DFT results

PBEsol predicts that NaLi2AcP2 (space group P-3m1) has a V/N of 20 Å³ per atom.

MACE-MPA-0 (machine-learned potential) predicts that CdZr3N (space group Pmmm) has a Voigt–Reuss–Hill shear modulus of 44.77 GPa, a Young's modulus (Voigt–Reuss–Hill average) of 117.5 GPa, a Poisson's ratio (Voigt–Reuss–Hill average) of 0.312, a polycrystalline longitudinal sound velocity of 4.813 km s⁻¹, a transverse sound velocity vt of the polycrystalline aggregate of 2.514 km s⁻¹ and a Debye temperature from elastic constants of 315.2 K.

HSE06 predicts that W2VSi2 (space group P4/mbm) has a DOS near EF (about ±0.2 eV) of 0.427 states/eV per atom.

r2SCAN predicts that Al3AsSb2 (space group I-4m2) (-2.4% biaxial strain in the (001) plane) has a theoretical VBM–CBM gap of 1.3 eV.

HSE12s gives ScPt₂Cu intermetallic (space group I4/mmm, #139) a V/N of 15 Å³ per atom.

HSE06 predicts that Ag2SiS3 (space group Cmc21) has a directional harmonic mean hole mass ⟨1/mh*⟩⁻¹ of 0.835 m_e.

PBEsol predicts that the magnesium gallium hafnium oxide MgGa₂HfO₆ (space group R3, #146) (-1.2% axial strain in the [11-20] direction) (remark: without LO-TO splitting) has a top zone-centre optical mode of 675 cm⁻¹.

HSE06 gives Tl₂Fr₂I₃Br (space group Pm, #6) (+2% axial strain in the [001] direction) a V/N of 52 Å³ per atom.

PBEsol+D3(BJ) gives GaAl4As5 (space group I-4) a theoretical VBM–CBM gap of 1.3 eV.

r2SCAN predicts that Sc₂Ag₂S₃Se (space group C2, #5) ((001) biaxial strain, ε = +1%) has a length of lattice vector a of 13.20 Å, a b-axis length of 5.920 Å, a lattice parameter c of 5.737 Å, a theoretical density of 3.977 g/cc, a mean nearest-neighbour distance of 2.492 Å and a minimum distance from Se to its nearest neighbors of 2.569 Å.

PBEsol gives the barium strontium tungsten oxide BaSrW₂O₈ (space group I-4m2, #119) a V/N of 18 Å³ per atom.

HSE06 gives RbNaH2Cl4 (space group I422) a theoretical VBM–CBM gap of 6.1 eV.

PBEsol gives the cesium cobalt sulfide CsCoS₂ (space group Immm, #71) (-2.4% axial strain in the [001] direction) a DOS near EF (about ±0.2 eV) of 0.696 states/eV per atom, a spin polarization ratio near the Fermi energy of -35.69 %, a maximum local spin moment of 0.466 μ_B, a total energy per atom referenced to zero strain of 1.185 meV atom⁻¹ and a uniaxial stress σ (positive in tension) of -0.555 GPa.

SCAN gives Pb₂MgS₂Se (space group I4/mmm, #139) a V/N of 25 Å³ per atom.

r2SCAN predicts that ZrTi2Pd3Zn6 (space group Imm2) has a DOS near EF (about ±0.4 eV) of 0.446 states/eV per atom.

HSE06 predicts that the silver mercury gallium telluride AgHg₂GaTe₄ (space group I-42m, #121) has a theoretical VBM–CBM gap of 0.6 eV.

HSE06+BSE gives MgSrS₂O₈ (space group P-3m1, #164) an exciton binding energy (lowest direct state) of 1.158 eV and a n(589 nm) with excitonic effects of 1.646.

SCAN gives the titanium tantalum nitride Ti₃TaN (space group Pm-3m, #221) (at the lattice parameters of Hf₃TaN) a DOS near EF (about ±0.2 eV) of 0.651 states/eV per atom.

M06 gives Mg3BN3 (space group P4/mmm) (+2.4% uniaxial strain along [110], other dimensions held) a theoretical minimum vertical band gap of 2.485 eV.

CAM-B3LYP predicts that the cesium potassium bismuth fluoride CsK₂BiF₆ (space group R3, #146) (at a pressure of 6 GPa) has a theoretical minimum vertical band gap of 9.342 eV.

PBEsol gives the barium cobalt antimonide BaCo₂Sb₂ (space group I4/mmm, #139) (at the lattice parameters of BaRh₂Sb₂) a mean nearest-neighbour distance of 2.716 Å and a mean Co-site bond distance (CN = 4) of 2.490 Å.

PET-MAD-S 1.6+D3(BJ) (machine-learned potential) predicts that YFCl2 (space group P63/mmc) has a V/N of 21 Å³ per atom.

r2SCAN predicts that FeAuBi₃ intermetallic (space group P2₁/m, #11) has a mean Fe-site bond distance (CN = 9) of 2.775 Å.

r2SCAN+D3(BJ)-ATM gives Mg₄S₃O₅ (space group R3, #146) a static dielectric constant of 16.